Simulation summary

| formula | symmetry | system | method | computed E_gap [eV] | measured |
|---|---|---|---|---|---|
| Cu2CdSnSTe3 | Cm | at 2 GPa | DFT (r2SCAN) | 0.22 | - |
| TeO2 | C2 | - | hybrid DFT (HSE06) | 3.88 | TeO2 (amorphous): optical gap = 3.44 eV |
| AuBC4N4 | P-43m | on the lattice of CuBC4N4 | ωB97X | 10.07 | - |
| CsRb3TeHI | Imm2 | +4.5% shear strain between [100] and [010] | DD-PBE0 | 3.90 | - |
| SeO2 | C2/c | - | DD-RSH-CAM | 4.66 | - |
| GeSiN2O | Cm | +0.5% biaxial strain in the (001) plane | rSCAN | 4.24 | - |
| TiTa3 | P4/mmm | - | WC | 0.00 | - |
| Y2Pt3Si | R-3m | - | hybrid DFT (HSE06) | 0.00 | - |
| AlPS4 | I222 | - | GW (G₀W₀@r²SCAN) | 4.48 | - |
| AlVO4 | Cmcm | on the lattice of ScVO4 | HISS+SOC | 4.96 | - |
| Cs2H2FCl3 | Fmm2 | +2.4% uniaxial strain along [100] | hybrid DFT (HSE06) | 6.06 | - |
| Hf2O | Pnnm | - | HSE12s | 0.00 | - |
| Al6N2PAs3 | P3m1 | on the lattice of Ga6N2PAs3 | rev-vdW-DF2 | 0.00 | - |
| Pd3AlGa2O6 | C2/m | - | hybrid DFT (HSE06) | 0.00 | - |
| BCl | P42/nmc | at 0.5 GPa | r²SCAN+D3(BJ) | 3.24 | - |
| Sc2GaP | Cmcm | - | HISS | 0.00 | - |